Calculated properties

compound & symmetry & case & theory & remark & result \\
\hline
amorphous ternary oxide containing indium and gallium in a mole ratio of 1 to 5 & - & O atom (bonded to 1 In and 2 Ga; 2.61 Å from the defect) at interstitial H (charge -1; as a hydroxyl; nearest metals Ga at 2.6 Å, Ga at 2.6 Å, In at 2.8 Å, Ga at 3.1 Å and Ga at 3.1 Å) & r2SCAN & such values missed their lab check; a learned potential made the glass; metals trap two of the electrons, and in HSE06 such forms are almost never as stable as charge +1 & ¹⁷O quadrupolar coupling constant C_Q 5.73 MHz; quadrupolar asymmetry 0.78 \\
polar o-phase (Pca21) HfO$_{2}$ (001) film with 6 layers of metal ions and vacuum on both sides & - & polar axis ∥ c, biaxial strain ε = -1.5%, 1 × (OH⁻ on the +P face, H⁺ on the −P face) added per 25 Å² surface cell & HSE06 on r²SCAN+rVV10 geometries & not checked against measurements; rough, as the bare film leaves this phase & E(products) − E(reactants) per pair of charges put on the faces when the bare slab takes up H$_{2}$O -0.162 eV \\
Ne + Y system (two neutral atoms in free space) & - & lowest-energy state found, with respect to the isolated atoms & scalar-relativistic Hartree-Fock & not checked against measurements & interaction energy ΔE$_{int}$ at 1.1 Å 47.03 eV; interaction energy ΔE$_{int}$ at 1.2 Å 32.36 eV; interaction energy ΔE$_{int}$ at 1.3 Å 22.14 eV; interaction energy ΔE$_{int}$ at 1.4 Å 15.00 eV; interaction energy ΔE$_{int}$ at 1.5 Å 10.08 eV; interaction energy ΔE$_{int}$ at 1.6 Å 6.753 eV \\
cubic Ir (iridium) & Fm$\bar{3}$m & C in an interstitial site at the intrinsic (111) stacking fault & r2SCAN & not checked against measurements & ΔE$_{seg}$, most favourable site in the fault, negative values favouring segregation 0.126 eV; segregation energy at the lowest-energy site near the fault (negative = bound) 0.020 eV \\
CuAl2 & I4/mcm & Br migration by the interstitial mechanism, at the highest saddle for diffusion in three dimensions, Br next to 4 Al and 4 Cu, host Al displaced off the lattice sites & r2SCAN & - & partial charge on bromine from Bader analysis -0.84 e; Bader atomic volume of bromine 21.3 Å³ \\
Zr–N bond breaking by HF$_{2}$⁻(aq) in the Zr(OH)$_{3}$-NH$_{2}$ cluster model of an oxidized Zr nitride surface & - & 3 additional explicit H₂O, etchant at 1 mol L⁻¹, path starting with binding of the new group at the metal center & PBE0-D3(BJ)/SMD//B3LYP-D4 & this method missed its lab check; includes the metal's uptake of water; the metal may hold too few waters & Gibbs free energy of the reactant complex relative to the separated reactants at 25 °C -77.3 kJ/mol; first transition-state free energy referenced to the reactants at infinite separation (zirconium–fluorine bond formation, 25 °C) -42.4 kJ/mol; relative Gibbs energy of intermediate 1 (bond intact, new group other than H2O on the metal center, 25 °C, separated reactants = 0) -113.3 kJ/mol; Gibbs free energy change ΔG on going from the separated reactants to the second TS (Zr–F bond formation) at 25 °C -79.8 kJ/mol; Gibbs free energy change at 25 °C from the separated reactants to the second intermediate, with the bond intact and a new non-water ligand on the metal center -139.6 kJ/mol; G$_{rel}$ of the 3rd TS (Zr-N bond-breaking step, T = 25 °C, zero at isolated reactants) -96.1 kJ/mol \\
gaseous MoO2HI & - & - & PBE0-D3(BJ) & - & magnitude of the dipole moment 1.96 D; HOMO level -8.60 eV; calculated E$_{gap}$ (HOMO-LUMO) 4.69 eV; zero-point correction 37.1 kJ/mol; S° at T = 298 K 335 J/(mol K); strongest infrared absorption peak, harmonic wavenumber 1032 1/cm \\
rupture of the silicon–carbon bond of the low-k organosilicate model compound Si(CH$_{3}$)$_{3}$-CH$_{3}$ by HF in an aqueous medium & - & extra explicit H2O: 3, etchant: 1 mol/L, pathway: direct, no adduct & ωB97M-V/SMD//B3LYP-D4 & this method missed its lab check & overall free-energy barrier ΔG‡ (25 °C, largest climb from the reactants or any earlier minimum) 161.2 kJ/mol; log₁₀(k$_{TST}$/s⁻¹) per bond (25 °C, [etchant] = 1 M) -15.4; log10 k$_{Eyring}$ (second order, per bond, k in L mol⁻¹ s⁻¹, dilute limit, 25 °C) -15.4 \\
a-InGaZnO$_{4}$ obtained at a quenching rate of 3 K ps⁻¹ & - & H atom (of a hydroxyl; nearest O at 0.990 and 1.84 Å; its O has Zn at 2.02 Å (which has 4 O), In at 2.17 Å (5 O), In at 2.32 Å (5 O)) at interstitial H (charge -1; as a hydroxyl; nearest metals In at 2.5 Å, Zn at 2.6 Å, In at 2.6 Å, Ga at 2.8 Å and Zn at 2.8 Å) & r2SCAN & such values missed their lab check, which had only other elements; a learned potential made the glass; it may ionize in a larger cell; metals trap two of the electrons, and in HSE06 such forms are almost never as stable as charge +1 & C_Q (e²qQ/h) of ²H 0.220 MHz; quadrupolar asymmetry 0.04 \\
bare, unpassivated NiSi(010) (space group No. 62, Pnma setting, b shortest) & - & surface Ni atom (bonded to H and 4 Si; 0.1 Å above the adsorbate-free surface's top heavy atom) beside intact adsorbed SiH3Cl, surface coverage 0.89 nm⁻² & PBEsol ΔSCF on r²SCAN+rVV10 geometries & its lab check passed, but had no case like this; the thin slab distorts; the surface is metastable, as it has a lower form; partly dissociated, with a bond stretched by over 18%; its calibration, in a metal, may not carry over; at best metastable, as a reacted form is lower & Ni 2p3/2 XPS peak position on a Fermi-referenced binding-energy scale calibrated with one measured line 852.89 eV \\
Mo-terminated A15 Mo3Si(001) / 7 O atoms per nm² / Mo2Si-terminated A15 Mo3Si(001) junction & - & stack given from the bottom upwards, close-packed rows aligned & r2SCAN & an idealized interface & areal Bader charge density of the O -9.2 e/nm² \\
amorphous In-Ga-Zn-O (In:Ga:Zn = 1:4:1) & - & O atom (bonded to 1 In and 3 Ga at 1.94 to 2.28 Å), no defects, quench #2 & HSE06 on r²SCAN geometries & such values missed their lab check; a learned potential made the glass & ¹⁷O quadrupolar coupling constant C_Q 1.62 MHz \\
the reaction CHNH* → CH* + NH* on Si-terminated tetragonal MoSi2(112) & - & - & rev-vdW-DF2 & this method missed its lab check & transition-state energy relative to the adsorbed reactant 0.73 eV \\
an adatom of F on free-standing monolayer 1T-HfS2 & - & - & HSE06 & depends on the cell's size; not checked against measurements & binding energy of the free neutral atom to the sheet (positive if bound) 1.93 eV \\
CH$_{4}$ adsorbed on the Si-terminated Mo$_{5}$Si$_{3}$(110) surface & - & - & detailed balance with unit sticking on rev-vdW-DF2 & this method missed its lab check on binding energies & log10 of the desorption rate constant in s⁻¹ at 200 °C 11.1; log10 of the desorption rate constant in s⁻¹ at 300 °C 11.2; log10 of the desorption rate constant in s⁻¹ at 400 °C 11.2 \\
the first intermediate in the aqueous cleavage of the Sn-O bond of Sn(OH)3-OSn(OH)3 (a cluster model of SnO2) by HF2⁻ with NH4⁺ & - & 3 further explicit waters, etchant at 1 mol/L, its parts already together, a path on which the metal first binds the new group; at this point: with the bond whole and a new group other than water on the metal & ωB97M-V/SMD//B3LYP-D4 & - & Sn–O(leaving group) Wiberg bond index 0.44; IAO-derived charge of the tin center 2.00 e; net atomic charge of the leaving O from IAO population analysis -0.86 e; Wiberg bond order of the new Sn–F bond 0.47 \\